Simulation summary

With r2SCAN meta-GGA, we obtain for GaCuLa2 in Pmm2, no. 25 an E_f of -0.37 eV atom⁻¹. With MACE-MPA-0 (machine-learned potential), we obtain for Al4Cu3W in Cmmm, no. 65 (remark: without LO-TO splitting) a maximum zone-center phonon frequency (no LO-TO splitting) of 280 cm⁻¹. With DFT (PBEsol), we obtain for W5Nb3 in Im-3m, no. 229 a bulk elastic modulus of 270 GPa. With rVV10, we obtain for NaCaSCl in R3m, no. 160 (remark: without LO-TO splitting) a maximum zone-center phonon frequency (no LO-TO splitting) of 280 cm⁻¹. With DFT (PBEsol), we obtain for MgIr2Ga in Fm-3m a volume of 14.0 Å³/atom. Calculations on Ta2Se5 in Cmmm, no. 65 with DFT (PBEsol) yield a computed band gap of 0.00 eV. Calculations on 8H-silicon carbide in P6_3mc, no. 186 (uniaxial strain ∥ [1-100]: -3%) with r2SCAN meta-GGA yield a strain energy per atom of 14.78 meV/atom and a σ (uniaxial, tension positive) of -15.33 GPa. With DFT (PBEsol), we obtain for ZnAg2Cl4 in I-42m, no. 121 a volume of 26.5 Å³/atom. Calculations on Ti2RhN in R-3m with r2SCAN meta-GGA yield a volume of 12.3 Å³/atom. With DFT (PBEsol), we obtain for Sc4C3 in I-43d, no. 220 an E_f of -0.56 eV atom⁻¹. Calculations on Ga2AlPAs2 in P3m1 with r2SCAN meta-GGA yield a lowest optical-branch frequency at the BZ center (negative for an imaginary mode) of 61.33 cm⁻¹, a κl,avg (300 K) of 37.70 W/m·K, a κph(300 K) perpendicular to the c axis of 41.51 W/m·K, a c-axis component of the lattice thermal conductivity tensor at room temperature of 30.10 W/m·K and an orientation-averaged phonon thermal conductivity at room temperature for isotopically pure material of 38.42 W/m·K. With HSE06 hybrid DFT, we obtain for potassium auride (KAu) in Fm-3m, no. 225 a volume of 40.1 Å³/atom. With DFT (PBEsol), we obtain for Ir4LaSr in F-43m, no. 216 a crystal density of 14.82 g/cm³, an average nearest-neighbour interatomic distance of 2.856 Å, a lattice parameter a of 7.641 Å and a mean distance d_avg of the 16 nearest atoms from the La site of 3.203 Å. Calculations on TiLa2MgO6 in C2/m, no. 12 (under uniaxial strain of +2.4% in the [001] direction, other dimensions fixed) with DFT (PBEsol) yield a strain energy per atom of 6.820 meV/atom and a σ (uniaxial, tension positive) of 7.481 GPa. With EAM (force field), we obtain for Ag3Pd2 in R-3m, no. 166 a c44 of 31.75 GPa, a ν (Hill average) of 0.365, a vL (polycrystal) of 4.001 km s⁻¹, a vt (polycrystal) of 1.846 km s⁻¹ and an elastic Debye temperature θD of 245.9 K. With DFT (PBEsol), we obtain for InScCu2O2Te2 in P4mm a lowest optical-branch frequency at the BZ center (negative for an imaginary mode) of 33.14 cm⁻¹. With DFT (PBEsol), we obtain for Al5TiRh4 in P4/mmm, no. 123 (constrained to the Rh4CuAl5 lattice) a D(E) averaged from about 0.2 eV below to about 0.2 eV above EF of 0.307 states/eV per atom. With HSE06 hybrid DFT, we obtain for NiLaGe in P-6m2, no. 187 (remark: without LO-TO splitting) a maximum zone-center phonon frequency (no LO-TO splitting) of 235 cm⁻¹. With PET-OMAD-S (machine-learned potential), we obtain for ZnAg3La4 in P4/mmm, no. 123 (under 4 GPa pressure) (remark: doubtful: it relaxed to a cell whose proportions differ from the given one's by over 8%) a lowest optical-branch frequency at the BZ center (negative for an imaginary mode) of 39.66 cm⁻¹. With DFT (PBEsol), we obtain for MgHgCd2S4 in Pmm2, no. 25 (remark: without LO-TO splitting) a maximum zone-center phonon frequency (no LO-TO splitting) of 339 cm⁻¹. Calculations on PbAg2SeTe2 in Cmc2_1, no. 36 (constrained to the Ag2SnSeTe2 lattice) with DFT-LDA yield a D(E) averaged from about 0.4 eV below to about 0.4 eV above EF of 0.530 states/eV per atom. With r2SCAN meta-GGA, we obtain for KRbCs2S2 in P-4m2, no. 115 a mean high-frequency relative permittivity of 3.119, a polarization-averaged long-wavelength refractive index of 1.766 and a ne − no of 0.000. With rSCAN, we obtain for D03 YMg3 in Fm-3m, no. 225 a D(E) averaged from about 0.2 eV below to about 0.2 eV above EF of 0.428 states/eV per atom and a Fermi velocity averaged over the Fermi surface of 6.763 10⁵ m/s. With DFT (PBEsol), we obtain for AlInHg2I4 in P1, no. 1 ((001) in-plane biaxial strain of +2.25%, no out-of-plane cell relaxation) (remark: without LO-TO splitting) a maximum zone-center phonon frequency (no LO-TO splitting) of 330 cm⁻¹. With r2SCAN meta-GGA, we obtain for wurtz-stannite GaCd2AgSe4 (remark: without LO-TO splitting) a maximum zone-center phonon frequency (no LO-TO splitting) of 244 cm⁻¹. Calculations on Mo2Ti3 in R-3m, no. 166 with vdW-DF3-opt2 yield a D(E) averaged from about 0.2 eV below to about 0.2 eV above EF of 1.291 states/eV per atom. Calculations on MoHf2VC4 in Pmmm, no. 47 with r2SCAN meta-GGA yield a volume of 11.1 Å³/atom. Calculations on Mg2Zn2SeTe3 in R3m, no. 160 (uniaxial strain ∥ [11-20]: +1%) with r2SCAN meta-GGA yield a volume of 29.4 Å³/atom. With TASK, we obtain for Y2O2Se in P-3m1 (-3% uniaxial strain along [11-20], other dimensions held) a computed minimum direct band gap of 3.939 eV. Calculations on AlGaIn2Sb3P in P1, no. 1 with r2SCAN meta-GGA yield a harmonic mean of the directional hole effective masses of 0.110 m_0, a highest Gamma-point phonon wavenumber of the calculated cell of 387.1 cm⁻¹ and an energy relative to the composition-weighted average of In2GaAlP4 and In2GaAlSb4 in their I-4 forms of 26.55 meV/atom. Calculations on Ir2LaB2N in I4/mmm, no. 139 with DFT-LDA (remark: doubtful: it includes the strain energy of another functional's geometry) yield an E_f of -1.08 eV atom⁻¹. With DFT (PBEsol), we obtain for LaCuMg in P-62m, no. 189 a D(E) averaged from about 0.2 eV below to about 0.2 eV above EF of 0.802 states/eV per atom.